The etch step (*Ge)2SiCl2 + HCl(g) → (*Ge)SiCl3 + *GeH (HCl breaking the Si-Ge back bond; once the site has reacted with 1 Cl2) on chlorine-passivated Si<sub>0.5</sub>Ge<sub>0.5</sub>(100)-2×1 surface with a single Cl bonded to every dimer atom (site: Si, initial bonds: Cl 2.03 Å, Cl 2.09 Å, Ge 2.37 Å, Ge 2.43 Å, bond broken: 2.37 Å, cell area: 1.22 nm²) was studied in HSE06-D3(BJ)//r2SCAN+rVV10 (remark: not checked against measurements; includes the strain of a crowded layer; one random arrangement of the alloy), where its adsorption energy before reaction (negative if bound) equals -0.20 eV and its reaction energy (from the separated reactants to the product, at the best site found) equals -0.97 eV.
Within rev-vdW-DF2//r2SCAN+rVV10, the reaction SiHCl3(g) + H* → SiHCl2* + HCl(g) (exchange with a surface group; the two bonds swap partners) at a surface Ge atom on H-terminated Ge(111) (surface cell area 1.25 nm²) (remark: not checked against measurements) is found to have an adsorption energy before reaction (negative if bound) of -0.23 eV, a reaction energy (from the separated reactants to the separated products) of 0.40 eV, a reaction energy (from the separated reactants to the adsorbed products, before desorption) of 0.21 eV and a desorption energy of the gaseous product of 0.19 eV.
The ligand transfer F* + HI → I* + HF, which hands I to a top Hf atom (originally bonded to 5 F and 3 O) on HfO<sub>2</sub>(-111) (monoclinic, fluorinated surface, 18.3 F/nm²) (surface unit cell of 1.31 nm²) was studied in ωB97M-V//r2SCAN+rVV10 (remark: not checked against measurements; the starting site has a lower form; the surface is metastable, as it has a lower form), where its adsorption energy before reaction (negative if bound) equals -0.41 eV, its reaction energy (from the separated reactants to the separated products) equals 0.60 eV, its reaction energy (from the separated reactants to the adsorbed products, before desorption) equals 0.21 eV and its desorption energy of the gaseous product equals 0.39 eV.
The reaction PH3(g) + Cl* → PH2* + HCl(g) (exchange with a surface group; the two bonds swap partners) at a surface Si atom that is rebonded to a step on stepped Si(001)-2x1:Cl surface, SB steps, rebonded edge structure (surface cell area 4.73 nm²) was studied in rev-vdW-DF2//r2SCAN+rVV10 (remark: not checked against measurements), where its adsorption energy before reaction (negative if bound) equals -0.28 eV, its reaction energy (from the separated reactants to the separated products) equals 0.45 eV and its reaction energy (from the separated reactants to the adsorbed products, before desorption) equals 0.57 eV.
Within r2SCAN+rVV10, the reaction AlCl3(g) → AlCl2* + Cl* (dissociative adsorption; AlCl2 goes to the C atom and Cl to the Si atom) at an atom of a step's edge and the lower terrace's nearest (bare C and bare Si) on otherwise H-covered 4H-SiC(0001) with bilayer steps (2.62 nm² cell) (remark: not checked against measurements) is found to have an adsorption energy before reaction (negative if bound) of -3.65 eV.
The etch step (*O)2SiF2 + COF2(g) → (*O)SiF3 + *OCOF (COF2 breaking the Si-O back bond; once the site has reacted with 1 HF) on a-SiO<sub>2</sub> (4.1 OH/nm²) (site: Si, initial bonds: F 1.57 Å, F 1.58 Å, O 1.59 Å, O 1.61 Å, bond broken: 1.61 Å, cell area: 1.45 nm²) was studied in HSE06-D3(BJ)//r2SCAN+rVV10 with a CCSD(T) cluster correction (remark: not checked against measurements; one patch of a glass that a learned potential made; one site of one small amorphous model; the surface is metastable, as it has a lower form), where its adsorption energy before reaction (negative if bound) equals -0.53 eV and its reaction energy (from the separated reactants to the product) equals -0.55 eV.
Within HSE06-D3(BJ)//r2SCAN+rVV10, the etch step (*N)SiF3 + MeOH(g) → *NH + SiF3(OCH3)(g) (MeOH breaking the last Si-N back bond; once the site has reacted with 2 HF; the site also has a dative bond) on β-Si<sub>3</sub>N<sub>4</sub>(0001) surface with 6.0 NH<sub>2</sub> groups and 6.0 NH groups per nm² (1.50 nm² supercell) (remark: not checked against measurements; the reference surface relaxed to a lower form) is found to have an adsorption energy before reaction (negative if bound) of -0.56 eV, a reaction energy (from the separated reactants to the separated products) of -0.17 eV, a reaction energy (from the separated reactants to the adsorbed products, before desorption) of -0.97 eV and a desorption energy of the gaseous product of 0.80 eV.
Within ωB97M-V//r2SCAN+rVV10, the reaction O-GaMe2* + H2O → O-GaMe(OH)* + CH4 (co-reactant's ligand exchange; following O-H* + GaMe3 → O-GaMe2* + CH4; the grafted Ga is bonded to one O and one OH of the surface) on hydroxylated wurtzite ZnO(0001) (5.6 bridging OH nm⁻²) (surface cell area 1.08 nm²) (remark: not checked against measurements; the polar slab has an unscreened field) is found to have an adsorption energy before reaction (negative if bound) of -1.14 eV, a reaction energy (from the separated reactants to the separated products) of -1.22 eV, a reaction energy (from the separated reactants to the separated products, at the best site found) of -1.40 eV, a reaction energy (from the separated reactants to the adsorbed products, before desorption) of -1.51 eV and a desorption energy of the gaseous product of 0.29 eV.
Within r2SCAN+rVV10, the reaction Zn(CH3)2(g) → ZnCH3* + CH3* (dissociative adsorption; ZnCH3 goes to the As atom and CH3 to the Ga atom) at two top atoms that surface each other across a trough (bare Ga and bare As) on adsorbate-free GaAs(110) (surface cell area 1.35 nm²) (remark: not checked against measurements) is found to have an adsorption energy before reaction (negative if bound) of -0.72 eV and a reaction energy (from the separated reactants to the product) of -0.93 eV.
Within RPBE//r2SCAN+rVV10, the reaction N-AlEt2* + H → N-AlEt(CH2CH2)* + H2 (hydrogen abstraction by a radical; following N-H* + AlEt3 → N-AlEt2* + C2H6; the grafted Al is bonded to one N and one NH2 of the surface) on AlN(10-10) passivated with one NH<sub>2</sub> group per top-layer Al and one H atom per top-layer N (0.93 nm² surface cell) (remark: not checked against measurements; no other adsorption site was searched) is found to have an adsorption energy before reaction (negative if bound) of 0.07 eV.
The reaction SiH4(g) → SiH3* + H* (dissociative adsorption) at the two atoms of one dimer (bare Si and bare Si) on clean Si(001)-(2×1) with one subsurface Sb atom just below the reaction site (surface cell area 2.36 nm²) was studied in r2SCAN+rVV10 (remark: not checked against measurements), where its adsorption energy before reaction (negative if bound) equals -0.35 eV and its reaction energy (from the separated reactants to the product) equals -2.02 eV.
Within r2SCAN+rVV10, the reaction SiMe3(NMe2) → SiMe3* + NMe2* (dissociative adsorption) on Mo(110), with half a layer of O in threefold hollows (2×1) (1.12 nm² cell) (remark: not checked against measurements) is found to have an adsorption energy before reaction (negative if bound) of -0.87 eV, a reaction energy (from the separated reactants to the product) of -1.70 eV and a reaction energy (from the separated reactants to the product, at the best site found) of -2.10 eV.
Within ωB97M-V//r2SCAN+rVV10, the ligand transfer F* + Hacac → acac* + HF, which hands acac to a top Hf atom (originally bonded to 6 F) on (100) HfF<sub>4</sub> surface (surface unit cell of 1.52 nm²) (remark: not checked against measurements) is found to have an adsorption energy before reaction (negative if bound) of -2.17 eV, a reaction energy (from the separated reactants to the separated products) of -1.27 eV, a reaction energy (from the separated reactants to the adsorbed products, before desorption) of -1.76 eV, a desorption energy of the gaseous product of 0.49 eV and a reaction energy (from the separated reactants to the separated products, in the surface's lowest form found) of -1.35 eV.
The reaction RuO4 → RuO3* + O* (dissociative adsorption) on clean Pt(111) (surface cell area 1.07 nm²) was studied in rev-vdW-DF2//r2SCAN+rVV10 (remark: not checked against measurements; a structure isn't fully relaxed; its electronic state is in doubt), where its adsorption energy before reaction (negative if bound) equals -1.77 eV.
Within HSE06-D3(BJ)//r2SCAN+rVV10, the reaction PH3(g) → PH2* + H* (dissociative adsorption) at the two atoms of one dimer (bare Si and bare Si) on clean Si(001)-(2×1) with one subsurface Sn atom just below the reaction site (surface cell area 2.36 nm²) (remark: not checked against measurements; the adsorbed state is at another site) is found to have an adsorption energy before reaction (negative if bound) of -1.46 eV.
Within ωB97M-V//r2SCAN+rVV10, the ligand transfer F* + TiCl4 → Cl* + TiFCl3, which hands Cl to a top Ti atom (originally bonded to 4 O and 2 F) on fluorinated anatase TiO2(101), with 10.3 F per nm² (1.16 nm² cell) (remark: not checked against measurements) is found to have an adsorption energy before reaction (negative if bound) of -0.40 eV, a reaction energy (from the separated reactants to the separated products) of 0.00 eV, a reaction energy (from the separated reactants to the adsorbed products, before desorption) of -0.40 eV and a desorption energy of the gaseous product of 0.41 eV.